Q: What does r²SCAN give for orthorhombic Y2Pt3Si2 (Pbam)?
A: The unscreened plasma energy of the conduction electrons is 2.40 eV, the minimum unscreened plasma energy over polarizations is 1.92 eV, the position of the lowest plasmon resonance is 15.64 eV, the opaque-surface solar absorptance α_sol is 52 %, the light transmittance τv of a 10 nm layer is 22 % and the energy width ΔE of the hyperbolic window is 0.02 eV.

Task: estimate the r2SCAN+rVV10 result for RbTl3Pa2Se6 (C2/m).
Answer: shortest Pa–Se bond length 2.68 Å, shortest Tl–Se bond length 3.14 Å and shortest Rb–Se bond length 3.27 Å

Task: estimate the r²SCAN result for tetragonal Ca2Au3Al4Sn (P-4m2).
Answer: CIELAB lightness L* 79, a* 1, b* 3 and metric chroma C*ab 3

Task: estimate the HSE result for Cs3Tb2DyS6 (C2/m) (remark: 4f levels left out).
Answer: calculated VBM–CBM gap 2.99 eV

Q: What does r²SCAN give for monoclinic Ta2Ga2Al (C2/c)?
A: The CIELAB lightness L* is 76, the a* is -1, the b* is 4 and the metric chroma C*ab is 4.

Task: estimate the r2SCAN+U result for triclinic BiVO(PO4) (P-1).
Answer: Neel temperature 4.1 K, magnetic transition temperature (MFA) 28 K, Curie–Weiss temperature -28 K, magnon energy bandwidth 3.0 meV, spin-wave velocity vsw (maximum) 1.5 km s⁻¹ and lowest magnon propagation speed 0.50 km s⁻¹

Q: What does r²SCAN give for HfZr2C2 (C2/c)?
A: The interband contribution to ε2 at 3 eV is 11 and the interband contribution to ε2 at 5 eV is 9.0.

Q: What does r2SCAN+rVV10 shifted to the HSE06 gap give for monoclinic K3HoAc2Se6 (C2/m)?
A: The refractive index n for 589 nm light polarised normal to (001) is 2.23, the refractive index along the b axis at 589 nm is 2.37 and the refractive index along the a axis at 589 nm is 2.37.